Simulation summary

[r²SCAN+rVV10] rhombohedral Al₂PtSr (R3̄m), Bᵢ×, 32-atom supercell, elemental reference states: E_f = 0.6 eV
[BEEF-vdW] orthorhombic MoV₆W₅ (Immm), (0 0 1) face, 6.4 Å thick film: vacuum work function = 5.0 eV
[hybrid DFT (HSE06)] MnCoNi2 (I4/mmm), (100) surface, 6.9 Å film (remark: doubtful): vacuum work function = 4.2 eV
[TM] Zr4AsS5 (C2/m) (remark: doubtful: it includes the strain energy of another functional's geometry): ΔHf = -1.6 eV atom⁻¹